hybrid DFT (HSE06) gives SrPbC4N4S4 (space group C2) a frequency of the lowest Γ-point optical mode (negative values denote imaginary frequencies) of 34.90 cm-1. HSEsol gives ScNbO4 (space group Cmc21) a frequency of the lowest Γ-point optical mode (negative values denote imaginary frequencies) of 44.84 cm-1. PET-OMAD-S (machine-learned potential) gives AuAg4In (space group P3m1) a frequency of the lowest Γ-point optical mode (negative values denote imaginary frequencies) of 33.42 cm-1. hybrid DFT (HSE06) gives Ag2CdGeS4 (space group I-4) a frequency of the lowest Γ-point optical mode (negative values denote imaginary frequencies) of 33.51 cm-1. hybrid DFT (HSE06) predicts that hexagonal close-packed Ti ([11-20]–[1-100] shear strain: +1.5%) has a frequency of the lowest Γ-point optical mode (negative values denote imaginary frequencies) of 67.92 cm-1. DFT (r2SCAN) gives FeSi-type RuSi (+1% uniaxial deformation along [110]) a frequency of the lowest Γ-point optical mode (negative values denote imaginary frequencies) of 165.2 cm-1. PET-MAD-S 1.6 (machine-learned potential) predicts that InGaB2As4 (space group Amm2) has a frequency of the lowest Γ-point optical mode (negative values denote imaginary frequencies) of 59.10 cm-1. PET-OMAD-S (machine-learned potential) gives Hg4SSe2Te (space group C2/m) a frequency of the lowest Γ-point optical mode (negative values denote imaginary frequencies) of -54.30 cm-1. PET-OMAD-S (machine-learned potential) predicts that VTa2B2 (space group P4/mbm) has a frequency of the lowest Γ-point optical mode (negative values denote imaginary frequencies) of 120.5 cm-1. DFT (r2SCAN) gives TiNbVW (space group F-43m) (+1.5% biaxial strain in the (001) plane) a frequency of the lowest Γ-point optical mode (negative values denote imaginary frequencies) of 154.7 cm-1. DFT-PBEsol gives La2Se3 (space group C2/c) a frequency of the lowest Γ-point optical mode (negative values denote imaginary frequencies) of 52.18 cm-1, an isotropic average of the lattice thermal conductivity tensor at 300 K of 1.960 W/mK and an average κ_L at 300 K (isotopically pure) of 1.973 W/mK. r2SCAN+rVV10 gives ZrMoTe4 (space group Pmmn) a frequency of the lowest Γ-point optical mode (negative values denote imaginary frequencies) of 18.00 cm-1. DFT (r2SCAN) predicts that D022 TaPd3 (space group I4/mmm) has a frequency of the lowest Γ-point optical mode (negative values denote imaginary frequencies) of 123.3 cm-1. DFT-PBEsol predicts that MnFeAgAl3 (space group I4/mmm) has a frequency of the lowest Γ-point optical mode (negative values denote imaginary frequencies) of 67.33 cm-1. hybrid DFT (HSE06) predicts that MgAs2O6 (space group P-31m) (-1.6% uniaxial deformation along [11-20]) has a frequency of the lowest Γ-point optical mode (negative values denote imaginary frequencies) of 204.3 cm-1. DFT-PBEsol gives Al2CO (space group I-42d) a frequency of the lowest Γ-point optical mode (negative values denote imaginary frequencies) of 264.3 cm-1.